Computed values

aqueous [Ce(C₁₀H₁₂N₂O₈)(OH)]²⁻ ion, roughly pentagonal bipyramidal, doublet, ligand bound by 2 amine N and 4 carboxyl O; ligand, in any protonation state: ethylenediaminetetraacetate by ωB97M-V/SMD//B3LYP-D4 with 12 explicit outer waters -> total IAO charge on the outer water molecules -0.83 e